Calculated properties

orthorhombic BaSr₃Zr₂S₄Te₄ in No. 38 by PET-OMat-S+D3(BJ) (machine-learned potential) (remark: doubtful: the cell and its end members may not have kept one structure) => energy of mixing from Ba2ZrS2Te2 and Sr2ZrS2Te2 in the I4/mmm structure 3.246 meV/atom